Calculated properties

| formula | symmetry | method | average sound velocity v_m [km s⁻¹] | longitudinal sound velocity along the fastest direction [km s⁻¹] | minimum acoustic velocity v_min over all propagation directions [km s⁻¹] | polycrystalline specific acoustic impedance ρv_L [MRayl] | Cahill–Watson–Pohl κ_L,min at T = 300 K [W/mK] |
|---|---|---|---|---|---|---|---|
| tetragonal AlGaHgSiAs₄ | I-4 | r²SCAN | 3.00 | 5.07 | 2.21 | 26.5 | 0.65 |
| monoclinic ZrRbCsTe₃ | P2₁/c | r²SCAN | 1.21 | 2.97 | 0.65 | 10.9 | 0.22 |
| rhombohedral V₂ZrCrO₆ | R3 | r²SCAN | 4.56 | 8.19 | 3.68 | 41.3 | 1.39 |
| RaPbF6 | R-3 | r²SCAN | 1.91 | 3.85 | 1.30 | 22.1 | 0.56 |
| tetragonal WLiOF₄ | P4/n | r²SCAN+U | 2.00 | 4.97 | 1.32 | 16.8 | 0.68 |
| triclinic ordered K₀.₅Na₀.₅NiO₂ | P1 | r²SCAN+U | 2.37 | 7.80 | 0.90 | 17.6 | 0.83 |
| ZrW2N4 | Cc | r²SCAN | 3.86 | 7.23 | 2.28 | 69.4 | 1.22 |
| orthorhombic InRbCsSb₂ | Pnma | r²SCAN+rVV10 | 1.31 | 2.45 | 1.03 | 9.9 | 0.20 |